| crystal | space group | case | theory | result |
|---|---|---|---|---|
| tetragonal BaPdInSi2 | I4mm | - | PBEsol | lowest zone-center optical phonon frequency (negative if imaginary) 54.03 1/cm; ab-plane electron-phonon resistivity at 300 K 27.54 μΩ cm; c-axis electron-phonon resistivity at 300 K 23.64 μΩ cm; electron-phonon coupling parameter 0.401; electron MFP at 300 K 8.626 nm |
| rhombohedral CuF3 | R-3c | -2.4% biaxial strain in the (10-10) plane | PBEsol | lowest zone-center optical phonon frequency (negative if imaginary) 97.49 1/cm |
| trigonal ordered In0.25Ga0.75P | P3m1 | - | PBEsol | lowest zone-center optical phonon frequency (negative if imaginary) 50.47 1/cm |
| tetragonal ordered GaP0.6Sb0.4 | I-4m2 | - | PET-OMat-S (machine-learned potential) | lowest zone-center optical phonon frequency (negative if imaginary) 45.94 1/cm; κ_l,avg (300 K) 11.86 W/mK; lattice contribution to the thermal conductivity normal to the c axis at 300 K 14.27 W/mK; isotopically pure lattice thermal conductivity κ_pure at 300 K, averaged over x, y and z 12.07 W/mK |
| monoclinic MgCd2SeTe2 | Cm | at 4 GPa | PBEsol | lowest zone-center optical phonon frequency (negative if imaginary) 26.42 1/cm; κ_l,avg (300 K) 1.452 W/mK; isotopically pure lattice thermal conductivity κ_pure at 300 K, averaged over x, y and z 1.458 W/mK |
| rhombohedral GeSi8C | R3m | +1.5% biaxial strain in the (10-10) plane, other dimensions held | PET-OMat-S (machine-learned potential) | lowest zone-center optical phonon frequency (negative if imaginary) 70.74 1/cm |
| monoclinic Na2AcYS4 | P2/m | at 6 GPa | r²SCAN | lowest zone-center optical phonon frequency (negative if imaginary) 60.79 1/cm |
| h-BN | - | +1.2% shear strain between [11-20] and [0001] | LDA | lowest zone-center optical phonon frequency (negative if imaginary) 53.04 1/cm |